Calculated properties

At the r²SCAN ΔSCF on r²SCAN+rVV10 geometries level, a Ti atom (in Cl3Ti; bonded to 3 Cl, and to Si of the surface) of the adsorbed product of the step Si-H* + TiCl4 → Si-TiCl3* + HCl on Si0.5Ge0.5(100)-(2×1), with one H on each dimer atom (coverage 0.82 per nm²) (remark: its lab check passed, but had no case like this; one random arrangement of the alloy; its calibration, in a metal, may not carry over; the product may have lower forms; less sure, as electrons probably drifted into a level that the hole pulls down; less sure for a transition metal in a compound) shows a Ti 2p3/2 core ionization energy (relative to the vacuum level of the surface with no adsorbate, calibrated using one experimental peak) of 460.87 eV.
At the RPBE ΔSCF on r²SCAN+rVV10 geometries level, a surface Ti atom (bonded to 9 Ti, and to Cl and Hf of the adsorbate; 0.1 Å above the adsorbate-free surface's top heavy atom; one of 4 alike) beside reacted HfCl4 (split into Cl2Hf (on Ti) and 2 × Cl (on Ti)) on clean Ti(0001) (adsorption density 0.84 nm⁻²) (remark: its lab check passed, but had no case like this; other products may be lower) shows an E_B(Ti 2p3/2) (E_F = 0, calibrated to one experimental line) of 453.73 eV and a Ti 2p3/2 core-level shift with respect to the substrate line of 0.00 eV.
According to r²SCAN ΔSCF on r²SCAN+rVV10 geometries, a Ti atom (in C9H21O3Ti; bonded to 3 O, and to 2 O and Zn of the surface) of the adsorbed product of the step Ti(OiPr)4 → Ti(OiPr)3* + OiPr* on pristine (10-10)-oriented slab of wurtzite-phase ZnO (adsorption density 0.75 nm⁻²) (remark: its lab check passed, but had no case like this; its calibration, in a metal, may not carry over; the product may have lower forms; less sure, as electrons probably drifted into a level that the hole pulls down; less sure for a transition metal in a compound) has a Ti 2p3/2 core ionization energy (relative to the vacuum level of the surface with no adsorbate, calibrated using one experimental peak) of 462.88 eV.
According to r²SCAN ΔSCF on r²SCAN+rVV10 geometries, a surface Ti atom (bonded to H and 5 N, and to Si of the adsorbate; 0.1 Å below the adsorbate-free surface's top heavy atom) beside intact adsorbed SiH3 on bare, unpassivated (100) TiN (adsorption density 0.86 nm⁻²) (remark: its lab check passed, but had no case like this; its calibration, in a metal, may not carry over) has an E_B(Ti 2p3/2) (E_F = 0, calibrated to one experimental line) of 454.87 eV.
At the r²SCAN ΔSCF on r²SCAN+rVV10 geometries level, a surface Ti atom (bonded to 4 O, and to 2 F of the adsorbate; 1.2 Å below the adsorbate-free surface's top heavy atom; Ti-O 1.78 to 2.08 Å, Ti-adsorbate F 1.98 to 2.06 Å) beside reacted MoF6 (split into F4MoO (with O from the slab, on O and Ti) and 2 × F (on Ti)) on bare rutile TiO2(110) (coverage 0.87 per nm²) (remark: its lab check passed, but had no case like this; its calibration, in a metal, may not carry over; other products may be lower; less sure for a transition metal in a compound) shows a Ti 2p3/2 core ionization energy (relative to the vacuum level of the surface with no adsorbate, calibrated using one experimental peak) of 463.72 eV.
At the PBEsol ΔSCF on r²SCAN geometries level, a Ti atom (bonded to 5 N at 1.99 to 2.16 Å; 2.2 Å from the defect's centre; in the electrode's outer plane) at C on O's site (in the electrode's outer plane) in a stack of amorphous Ta2O5 film with TiN(001) top and bottom electrodes and 5.2 × 10¹⁴ cm⁻² of extra oxygen (remark: atoms' shifts narrowly missed their lab check; one small model of the interface; includes a wider rearrangement of the stack; atoms move off their sites) shows a Ti 2p3/2 core-electron binding energy (CEBE) from the Fermi level, with one-line calibration to experiment of 455.87 eV, a Ti 2p core-level shift relative to the mean binding energy inside the defect-free electrode of 0.37 eV, a Ti 2p initial-state shift with respect to the average binding energy in the electrode interior of the defect-free stack of 0.21 eV and a final-state contribution to the Ti 2p core-level shift relative to the mean line inside the electrode without the defect of 0.16 eV.
According to PBEsol ΔSCF on r²SCAN+rVV10 geometries, a Ti atom (in I3Ti; bonded to 3 I, and to 4 W of the surface) of reacted TiI4 (split into I3Ti (on W) and I (on W)) on clean W(110) (adsorption density 0.88 nm⁻²) (remark: its lab check passed, but had no case like this; its calibration, in a metal, may not carry over; other products may be lower; less sure for a transition metal in a compound) has an E_B(Ti 2p3/2) (E_F = 0, calibrated to one experimental line) of 454.07 eV.